LaCN2F (P2_1/m, no. 11) by AM05 -> formation energy from the elements -1.83 eV per atom
LaTiIr2Ga (I-4m2) by DFT-r2SCAN -> formation energy from the elements -0.89 eV per atom
L-Ta3LiO8 by AM05 (remark: doubtful: it includes the strain energy of another functional's geometry) -> formation energy from the elements -2.76 eV per atom
Ru4SbAs3S4 (P1, no. 1) by DFT-HSE06 -> formation energy from the elements -0.65 eV per atom
Sn5AuP4 (I4/mmm, no. 139) by SG4 (remark: doubtful: it includes the strain energy of another functional's geometry) -> formation energy from the elements -0.12 eV per atom
SnPtPd7 (Fmm2, no. 42) by DFT-r2SCAN -> formation energy from the elements -0.24 eV per atom
AgRbCsP (Ama2, no. 40) by PET-OMat-S+D3(BJ) (machine-learned potential) -> formation energy from the elements -0.30 eV per atom
AuGaBrI3 (P1) by PET-OMat-S+D3(BJ) (machine-learned potential) -> formation energy from the elements -0.64 eV per atom
RuSc6Te2 (P-62m, no. 189) by PET-OMAD-S (machine-learned potential) -> formation energy from the elements -0.77 eV per atom
Sr5CaO6 (C2/m) by DFT-HSE06 -> formation energy from the elements -2.82 eV per atom
SnAg3 (Cmcm, no. 63) by DFT-HSE06 -> formation energy from the elements 0.02 eV per atom [experimental value: SnAg3 (Pmmn): formation enthalpy -16.8 kJ/mol (298 K)]
SnTaS4 (C2/m, no. 12), atomically thin sheet, 1-layer slab by r2SCAN+D3(BJ) (remark: doubtful: it includes the strain energy of another functional's geometry) -> formation energy from the elements -0.76 eV per atom
Ga3B2P3Sb2 (R3m, no. 160) by MACE-MPA-0 (machine-learned potential) -> formation energy from the elements 0.02 eV per atom
Ti2Hf2P5 (C2/m, no. 12) by TPSS -> formation energy from the elements -1.01 eV per atom
Pt5Nb3Ta (Imm2, no. 44) by DFT-PBEsol -> formation energy from the elements -0.51 eV per atom
Pd2PtHf (P4/mmm, no. 123) by DFT-r2SCAN -> formation energy from the elements -0.99 eV per atom
AgLa2As (Cmcm, no. 63) by PET-MAD-S 1.6 (machine-learned potential) -> formation energy from the elements -0.92 eV per atom
Ca4GeTe5 (I4, no. 79) by DFT (LDA) -> formation energy from the elements -1.36 eV per atom
BaHBrCl (Pm, no. 6) by DFT-r2SCAN -> formation energy from the elements -2.08 eV per atom
ordered Mg0.25Cd0.75Se0.5Te0.5 (Cm, no. 8) by PET-OMat-S (machine-learned potential) -> formation energy from the elements -0.67 eV per atom
ordered Cd2Zr0.25Ti0.75O4 (P2, no. 3) by vdW-DF-cx (remark: doubtful: it includes the strain energy of another functional's geometry) -> formation energy from the elements -2.24 eV per atom
InAl2NAs2 (Cm) by MS-PBEl (remark: doubtful: it includes the strain energy of another functional's geometry) -> formation energy from the elements -0.38 eV per atom
Sn4NiCo (R-3m, no. 166) by PET-OMat-S (machine-learned potential) -> formation energy from the elements -0.13 eV per atom
BiSnIn2Au (P3m1, no. 156) by r2SCAN+SOC (remark: doubtful: it includes the strain energy of another functional's geometry) -> formation energy from the elements -0.05 eV per atom
BiZr2Y2Sb (Cmcm, no. 63) by DFT-PBEsol -> formation energy from the elements -0.77 eV per atom
NiZr3 (Cmcm, no. 63) by SevenNet-0 (machine-learned potential) -> formation energy from the elements -0.22 eV per atom
ordered Ta0.75Nb1.25N3 (Pm, no. 6) by DFT-PBEsol -> formation energy from the elements -1.16 eV per atom
Mo3Ti (Cmmm, no. 65) by DFT-HSE06 (remark: doubtful: it includes the strain energy of another functional's geometry) -> formation energy from the elements -0.03 eV per atom
Ga3PdRh2Sc3 (P-62m, no. 189) by r2SCAN+SOC (remark: doubtful: it includes the strain energy of another functional's geometry) -> formation energy from the elements -0.91 eV per atom
CaBa5O6 (C2/m, no. 12) by MACE-MPA-0 (machine-learned potential) -> formation energy from the elements -2.62 eV per atom
Au3Cu2Zn3 (P-62m) by DFT-HSE06 (remark: doubtful: it includes the strain energy of another functional's geometry) -> formation energy from the elements -0.17 eV per atom
Si4SeS3 (C2) by r2SCAN+rVV10 -> formation energy from the elements -0.44 eV per atom